{"formula": "PbCa2Cs3F9", "sg": "P-3m1", "xc": "r2SCAN", "5p-projected electron count per Cs site in the occupied bands": 5.9, "band center ε_5p − E_VBM of occupied Cs states [eV]": -6.16, "6s-projected electron count per Pb site in the occupied bands": 1.9, "band center ε_6s − E_VBM of occupied Pb states [eV]": -4.25, "6p-projected electron count per Pb site in the occupied bands": 0.7, "band center ε_6p − E_VBM of occupied Pb states [eV]": -3.37}
{"formula": "Ti6OS2", "sg": "C2/m", "xc": "r2SCAN", "Im ε_inter at ħω = 0.5 eV": 87, "Im ε_inter at ħω = 0.75 eV": 61, "Im ε_inter at ħω = 1 eV": 50, "Im ε_inter at ħω = 1.25 eV": 37, "Im ε_inter at ħω = 1.5 eV": 29, "Im ε_inter at ħω = 2 eV": 22}
{"formula": "CdTl2KBr5", "sg": "Cmc2_1", "xc": "r2SCAN+rVV10", "mean Bader effective charge QB of K [e]": 0.83, "mean Bader effective charge QB of Tl [e]": 0.69, "mean Bader effective charge QB of Cd [e]": 1.10, "mean Bader effective charge QB of Br [e]": -0.66}
{"formula": "C9H13N3O3", "sg": "P-1", "xc": "r2SCAN+rVV10", "mean Bader effective charge QB of C [e]": 0.56, "mean Bader effective charge QB of H [e]": 0.09, "mean Bader effective charge QB of O [e]": -1.20, "mean Bader effective charge QB of N [e]": -0.89}
{"formula": "Bi2MgTe4", "sg": "R-3m", "xc": "r2SCAN + spin-orbit coupling", "spin-splitting energy ΔE (VB) [meV]": 0.00, "valence-band spin-splitting strength αv [eV Å]": 0.00, "spin-splitting energy ΔE (CB) [meV]": 0.00, "spin-splitting strength α in the conduction band [eV Å]": 0.00}
{"formula": "Bi2CuY", "sg": "P4/nmm", "xc": "r2SCAN+rVV10", "ε′(633 nm)": 4.2, "imaginary permittivity ε″ at 633 nm": 21}
{"formula": "WHfBaN4", "sg": "P2_1/m", "xc": "r2SCAN", "bulk modulus B0 [GPa]": 78}
{"formula": "Pt5CoV4", "sg": "Pmmm", "xc": "r2SCAN", "electronic density of states at the Fermi level N(EF) [per eV per atom]": 0.68}
{"formula": "TaAgAl", "sg": "P21/m", "xc": "r2SCAN", "Im ε_inter at ħω = 0.5 eV": 36, "Im ε_inter at ħω = 0.75 eV": 27, "Im ε_inter at ħω = 1 eV": 21, "Im ε_inter at ħω = 1.25 eV": 20, "Im ε_inter at ħω = 1.5 eV": 20, "Im ε_inter at ħω = 2 eV": 24}
{"formula": "Sn2Pd4LaBa", "sg": "P-6m2", "xc": "r2SCAN", "4d-projected electron count per Pd site in the occupied bands": 9.4, "mean energy of the filled palladium 4d states measured from the Fermi level [eV]": -3.09, "5s-projected electron count per Sn site in the occupied bands": 1.4, "mean energy of the filled tin 5s states measured from the Fermi level [eV]": -7.82, "5p-projected electron count per Sn site in the occupied bands": 3.0, "mean energy of the filled tin 5p states measured from the Fermi level [eV]": -2.71}
{"formula": "SnGe2Br6", "sg": "P-3m1", "xc": "r2SCAN+rVV10", "⟨V_Bader⟩(Sn) [Å3]": 22.5, "⟨V_Bader⟩(Ge) [Å3]": 17.9, "⟨V_Bader⟩(Br) [Å3]": 36.0}
{"formula": "VU2Na3Se6", "sg": "C2/m", "xc": "r2SCAN", "6d-projected electron count per U site in the occupied bands": 2.2, "5f-projected electron count per U site in the occupied bands": 3.0, "band center ε_5f − E_VBM of occupied U states [eV]": -0.80, "3d-projected electron count per V site in the occupied bands": 3.7, "band center ε_3d − E_VBM of occupied V states [eV]": -1.52, "4p-projected electron count per Se site in the occupied bands": 4.7}
{"formula": "MgCu14Si", "sg": "Amm2", "xc": "r2SCAN", "mean Bader effective charge QB of Mg [e]": 1.59, "mean Bader effective charge QB of Cu [e]": -0.09, "mean Bader effective charge QB of Si [e]": -0.30}
{"formula": "VSnKCl6", "sg": "P312", "xc": "r2SCAN+U+rVV10", "⟨V_Bader⟩(K) [Å3]": 21.6, "⟨V_Bader⟩(Sn) [Å3]": 22.2, "⟨V_Bader⟩(V) [Å3]": 9.5, "⟨V_Bader⟩(Cl) [Å3]": 32.9}
{"formula": "K2AgCdCl5", "sg": "Cmc21", "xc": "r2SCAN+rVV10", "calculated minimum direct band gap [eV]": 2.68}
{"formula": "SnRhAuS3", "sg": "Cmcm", "xc": "r2SCAN", "volume per atom [Å³ per atom]": 20.4}